Computed values

According to PBEsol, a P_Ge center (next to 4 Si) in monoclinic SnSi4Ge5 (Cm) (1 out of 15) (remark: doubtful) has a unit-cell parameter a of 6.869 Å and a cell length b of 20.00 Å.

According to PBEsol, a Bi_Sn center in orthorhombic Ti2HgSn (Pmmm) (12.5% Bi substitution) has a unit-cell parameter a of 3.007 Å, a cell length b of 4.115 Å, a lattice constant c of 5.936 Å, an average distance from the impurity site to the 12 nearest atoms of 3.002 Å and a change in average atomic volume of 0.910 %.

At the PBEsol level, hexagonal HfMoN2 (P-6m2) shows a unit-cell parameter a of 2.975 Å and a lattice constant c of 5.514 Å.

According to PBEsol, orthorhombic HfZrTiN3 (Imm2) has a unit-cell parameter a of 3.135 Å, a cell length b of 4.440 Å, a lattice constant c of 9.403 Å, a crystal density of 9.125 g/cm^3, a ⟨d_NN⟩ of 2.188 Å and a shortest nearest-neighbor distance of 2.177 Å.

According to PBEsol, a Cd_Ga center in tetragonal MgSc2Ga2 (P4/mbm) (25% Cd substitution) has a unit-cell parameter a of 7.409 Å and an average distance from the impurity site to the 9 nearest atoms of 2.908 Å.

According to PBEsol, L21 VCo2Sn has a unit-cell parameter a of 5.937 Å, a crystal density of 9.128 g/cm^3, a ⟨d_NN⟩ of 2.571 Å and a shortest nearest-neighbor distance of 2.571 Å. As measured, it has a = 5.96 Å (L2_1 Heusler).

At the PBEsol level, a Cu_Mg center in trigonal MgMnMo2N4 (P-3m1) (1 out of 4) shows a unit-cell parameter a of 2.851 Å, a lattice constant c of 10.63 Å, an average distance from the impurity site to the 6 nearest atoms of 2.210 Å and a change in average atomic volume of -0.074 %.

According to LDA, Br substituting for O (next to 2 Ta) in TaNbO5 (Pm) (1 in 20) has a unit-cell parameter a of 3.811 Å, a cell length b of 3.871 Å, a lattice constant c of 6.925 Å, an average distance from the impurity site to the 2 nearest atoms of 2.572 Å and a change in average atomic volume of 0.295 %.

At the PBEsol level, Ag substituting for Ni in Fe3Ni (Fm-3m) (1 in 8) shows a unit-cell parameter a of 5.661 Å, an average distance from the impurity site to the 8 nearest atoms of 2.528 Å and a change in average atomic volume of 1.835 %.

At the PBEsol level, a Mg_Ni center (next to 3 As and 3 Se) in rhombohedral Ni4As3Se5 (R3) (1 out of 8) shows a unit-cell parameter a of 8.311 Å, a lattice constant c of 10.15 Å, an average distance from the impurity site to the 6 nearest atoms of 2.605 Å and a change in average atomic volume of 3.960 %.

According to PBE, O substituting for C (next to 3 Nb and 3 Ta) in TaNb3C2 (P3m1) (1 in 8) has a unit-cell parameter a of 3.134 Å, a lattice constant c of 9.911 Å, an average distance from the impurity site to the 6 nearest atoms of 2.230 Å and a change in average atomic volume of -0.356 %.

According to PBE, ScHf2Nb (Pmm2) has a unit-cell parameter a of 3.118 Å, a cell length b of 4.989 Å and a lattice constant c of 5.544 Å.

At the PBE+D3(BJ) level, a Se_Te center (site 4 of 5) in trigonal Zr3STe5 (P3m1) (1 out of 20) shows a unit-cell parameter a of 3.829 Å, a lattice constant c of 19.29 Å, an average distance from the impurity site to the 3 nearest atoms of 2.678 Å and a change in average atomic volume of -0.435 %.

At the PBE+D3(BJ) level, orthorhombic CdMgBr2I2 (Pmm2) shows a unit-cell parameter a of 4.223 Å, a cell length b of 4.232 Å and a lattice constant c of 12.01 Å.

At the PBEsol level, As substituting for Sn in SnGe5 (C2/m) (25% As) shows a unit-cell parameter a of 13.64 Å, a cell length b of 4.111 Å, a lattice constant c of 11.61 Å, an average distance from the impurity site to the 4 nearest atoms of 2.518 Å and a change in average atomic volume of -0.897 %.

At the r2SCAN level, a Cd_Al center in wurtzite aluminium nitride (1 out of 36) shows a unit-cell parameter a of 3.117 Å, a lattice constant c of 5.012 Å, an average distance from the impurity site to the 4 nearest atoms of 2.160 Å and a change in average atomic volume of 1.327 %.

According to r2SCAN, a F_O center (5-fold site) in tetragonal Ti4O5 (I4/m) (1 out of 20) has a unit-cell parameter a of 6.651 Å, a lattice constant c of 4.122 Å, an average distance from the impurity site to the 5 nearest atoms of 2.287 Å and a change in average atomic volume of 1.156 %.

According to r2SCAN, Sn2GeSi3N8 (Pm) has a unit-cell parameter a of 7.885 Å, a cell length b of 3.097 Å and a lattice constant c of 7.951 Å.

At the r2SCAN level, an Ag_Cd center (site 2 of 6) in trigonal Cd2SSe (P3m1) (5.56% Ag substitution) shows a unit-cell parameter a of 4.232 Å, a lattice constant c of 20.89 Å, an average distance from the impurity site to the 4 nearest atoms of 2.596 Å and a change in average atomic volume of -0.572 %.

According to PBEsol, Hf substituting for Nb (next to 6 C) in Nb2W3C2N3 (P3m1) (12.5% Hf) has a unit-cell parameter a of 2.919 Å, a lattice constant c of 14.25 Å, an average distance from the impurity site to the 6 nearest atoms of 2.305 Å and a change in average atomic volume of 0.488 %.

According to PBE+D3(BJ), monoclinic Sn4S7Se (Cm) has a unit-cell parameter a of 13.30 Å, a cell length b of 3.690 Å, a lattice constant c of 12.77 Å, a crystal density of 4.697 g/cm^3, a ⟨d_NN⟩ of 2.590 Å and a ∠(a, c) of the conventional cell of 118.6 deg.

At the PBEsol level, a 2D sheet of Pt3SSe5 shows a unit-cell parameter a of 6.358 Å and a vertical distance between the top and bottom atoms of 2.618 Å.

At the PBE+D3(BJ) level, orthorhombic TiMo2ReS8 (Pmm2) shows a unit-cell parameter a of 3.186 Å, a cell length b of 11.67 Å, a lattice constant c of 5.524 Å, a crystal density of 5.520 g/cm^3, a ⟨d_NN⟩ of 2.390 Å and a Mo–neighbour distance averaged over the 6 closest atoms of 2.403 Å.

According to PBE, an In_Sn center in tetragonal TiSnO4 (I-4m2) (1 out of 5) has a unit-cell parameter a of 3.897 Å, a lattice constant c of 10.44 Å, an average distance from the impurity site to the 6 nearest atoms of 2.173 Å and a change in average atomic volume of 1.077 %.

At the PBEsol level, a Ga_Ge center in a sheet of GeSc2Te4 (1 out of 4) shows a unit-cell parameter a of 4.092 Å, a vertical distance between the top and bottom atoms of 10.37 Å, an average distance from the impurity site to the 6 nearest atoms of 2.950 Å and a relative change in area per atom of -0.839 %.

At the PBEsol level, tetragonal KBi2 (I4_1/amd) (with +3.6% equibiaxial strain applied parallel to (001)) shows a unit-cell parameter a of 6.922 Å and a lattice constant c of 9.088 Å.

According to PBEsol, monoclinic Sn2SiGe3 (Cm) has a unit-cell parameter a of 13.83 Å, a cell length b of 4.191 Å, a lattice constant c of 5.939 Å, a crystal density of 5.156 g/cm^3, a ⟨d_NN⟩ of 2.483 Å and a ∠(a, c) of the conventional cell of 115.2 deg.

According to PBE, a Ta_Nb center in trigonal NbWCN (P3m1) (25% Ta substitution) has a unit-cell parameter a of 2.962 Å, a lattice constant c of 5.581 Å, an average distance from the impurity site to the 6 nearest atoms of 2.238 Å and a change in average atomic volume of 0.064 %.

According to PBEsol, monoclinic magnesium metagermanate (C2/m) has a unit-cell parameter a of 11.09 Å, a cell length b of 2.949 Å, a lattice constant c of 6.463 Å, a crystal density of 4.721 g/cm^3, a ⟨d_NN⟩ of 1.876 Å and a ∠(a, c) of the conventional cell of 105.2 deg. As measured, MgGeO3 (ilmenite, R-3) has a density of 4.97 g/cm³.

According to PBEsol, rutile magnesium difluoride (P4_2/mnm) has a unit-cell parameter a of 4.641 Å, a lattice constant c of 3.064 Å, a crystal density of 3.135 g/cm^3, a ⟨d_NN⟩ of 1.991 Å and a shortest nearest-neighbor distance of 1.991 Å. Measurements on it find a = 4.621, c = 3.05 Å (sellaite, rutile type, 291 K, X-ray diffraction) and a density of 3.18 g/cm³ (Irtran 1).

At the r2SCAN level, trigonal NbWAl10 (P312) shows a unit-cell parameter a of 4.907 Å and a lattice constant c of 8.919 Å.

At the PBEsol level, As substituting for S in ZnS (R3m) (under -1% of biaxial strain in the (111) plane, 1 in 16) shows a unit-cell parameter a of 3.748 Å, a lattice constant c of 9.392 Å, an average distance from the impurity site to the 4 nearest atoms of 2.360 Å and a change in average atomic volume of 0.587 %.